{"compound": "Ga2NSb", "space_group": "P3m1, trigonal", "system": "applied [1-100]–[0001] shear of +3%", "method": "PBEsol", "remark": "doubtful", "energy relative to the unstrained cell [meV/atom]": 0.452}
{"compound": "Ta5Pd2", "space_group": "I4/mmm, tetragonal", "system": "+3.6% [100] uniaxial strain, lateral dimensions fixed", "method": "EAM (force field)", "energy relative to the unstrained cell [meV/atom]": 15.89, "uniaxial stress, positive in tension [GPa]": 8.007}
{"compound": "LaYO3", "space_group": "R-3, rhombohedral", "system": "(11-20) biaxial strain, ε = -0.75%", "method": "PBEsol", "energy relative to the unstrained cell [meV/atom]": 0.937, "mean in-plane stress, positive in tension [GPa]": -1.290}
{"compound": "Nb4MoSi3C8", "space_group": "P3m1, trigonal", "system": "(0001) plane strained biaxially by +1.6%, remaining dimensions unchanged", "method": "PBEsol", "energy relative to the unstrained cell [meV/atom]": 8.456, "mean in-plane stress, positive in tension [GPa]": 6.862}
{"compound": "Cs2ScI5", "space_group": "P4/mmm, tetragonal", "system": "[001] axis strained uniaxially by -1.5%", "method": "MS-PBEl", "energy relative to the unstrained cell [meV/atom]": 1.075, "uniaxial stress, positive in tension [GPa]": -0.387}
{"compound": "YScAu2Cd2", "space_group": "P4/mmm, tetragonal", "system": "(110) biaxial strain, ε = +1.5%", "method": "SevenNet-0 (machine-learned potential)", "energy relative to the unstrained cell [meV/atom]": 3.492, "mean in-plane stress, positive in tension [GPa]": 1.665}
{"compound": "PbSnTeSe", "space_group": "Pmm2, orthorhombic", "system": "[100] axis strained uniaxially by -0.5%", "method": "PBEsol", "energy relative to the unstrained cell [meV/atom]": 0.130, "uniaxial stress, positive in tension [GPa]": -0.254}
{"compound": "Au6Sn5", "space_group": "C2/c", "system": "+1.5% biaxial strain in the (001) plane, other dimensions held", "method": "PET-OMat-S (machine-learned potential)", "energy relative to the unstrained cell [meV/atom]": 4.801, "mean in-plane stress, positive in tension [GPa]": 2.109}
{"compound": "wurtzite GaP", "system": "applied [1-100]–[11-20] shear of +2.25%", "method": "GFN1-xTB (tight binding)", "energy relative to the unstrained cell [meV/atom]": 1.393, "shear stress [GPa]": 0.891}
{"compound": "Sc3InAl2N6", "space_group": "Amm2, orthorhombic", "system": "[010] axis strained uniaxially by -2.4%", "method": "PBEsol", "energy relative to the unstrained cell [meV/atom]": 6.561, "uniaxial stress, positive in tension [GPa]": -8.276}
{"compound": "Ta4SnC2Se", "space_group": "P-6m2, hexagonal", "system": "+3% [1-100] uniaxial strain, lateral dimensions fixed", "method": "r²SCAN", "remark": "doubtful", "energy relative to the unstrained cell [meV/atom]": 9.243}
{"compound": "Ba3CaSn2O9", "space_group": "P-3m1", "system": "-3% biaxial strain in the (10-10) plane", "method": "MACE-MPA-0 (machine-learned potential)", "energy relative to the unstrained cell [meV/atom]": 15.33, "mean in-plane stress, positive in tension [GPa]": -5.305}
{"compound": "Y2Cu2In", "space_group": "P4/mbm, tetragonal", "system": "[110] axis strained uniaxially by +2.4%", "method": "HSE06", "remark": "doubtful", "energy relative to the unstrained cell [meV/atom]": 2.476}
{"compound": "In5N2As2Sb", "space_group": "R3m, rhombohedral", "system": "[0001] axis strained uniaxially by +2%", "method": "r²SCAN", "energy relative to the unstrained cell [meV/atom]": 3.464, "uniaxial stress, positive in tension [GPa]": 2.377}
{"compound": "LiNbO3-type ZnTiO3", "system": "[0001] axis strained uniaxially by +3.6%", "method": "r²SCAN", "energy relative to the unstrained cell [meV/atom]": 8.108, "uniaxial stress, positive in tension [GPa]": 7.324}
{"compound": "Rh4CuAl5", "space_group": "P4/mmm, tetragonal", "system": "(001) biaxial strain, ε = -1.2%", "method": "PET-OMat-S (machine-learned potential)", "energy relative to the unstrained cell [meV/atom]": 2.777, "mean in-plane stress, positive in tension [GPa]": -2.803}
{"compound": "CaTiF6", "space_group": "Fm-3m, cubic", "system": "(001) biaxial strain, ε = +2%", "method": "PET-MAD-S 1.6 (machine-learned potential)", "energy relative to the unstrained cell [meV/atom]": 7.303, "mean in-plane stress, positive in tension [GPa]": 3.132}
{"compound": "SnPt3S8", "space_group": "C2/m, monoclinic", "system": "(100) biaxial strain, ε = +2.4%", "method": "rev-vdW-DF2", "energy relative to the unstrained cell [meV/atom]": 12.03, "mean in-plane stress, positive in tension [GPa]": 4.122}
{"compound": "wurtzite ZnTe", "space_group": "P6_3mc, hexagonal", "system": "[11-20] axis strained uniaxially by -2%", "method": "PET-OMAD-S+D3(BJ) (machine-learned potential)", "energy relative to the unstrained cell [meV/atom]": 2.339, "uniaxial stress, positive in tension [GPa]": -1.399}
{"compound": "Mn3Pt", "space_group": "P-4m2", "system": "-0.8% uniaxial strain along [100]", "method": "SevenNet-0 (machine-learned potential)", "remark": "doubtful", "energy relative to the unstrained cell [meV/atom]": 0.218, "uniaxial stress, positive in tension [GPa]": -0.669}
{"compound": "wurtzite InN", "space_group": "P6_3mc, hexagonal", "system": "applied [11-20]–[1-100] shear of +4.5%", "method": "r²SCAN", "energy relative to the unstrained cell [meV/atom]": 5.547, "shear stress [GPa]": 2.527}
{"compound": "rock-salt NbC", "space_group": "Fm-3m", "system": "+1.12% shear strain between [110] and [001]", "method": "MEAM (force field)", "energy relative to the unstrained cell [meV/atom]": 0.803, "shear stress [GPa]": 1.938}
{"compound": "Y3GaO6", "space_group": "Cmc2_1, orthorhombic", "system": "+2.4% [100] uniaxial strain, lateral dimensions fixed", "method": "r²SCAN", "energy relative to the unstrained cell [meV/atom]": 5.778, "uniaxial stress, positive in tension [GPa]": 6.103}
{"compound": "K5PdAgO2", "space_group": "P4/mmm, tetragonal", "system": "[001] axis strained uniaxially by +1%", "method": "PBEsol", "energy relative to the unstrained cell [meV/atom]": 0.458, "uniaxial stress, positive in tension [GPa]": 0.592}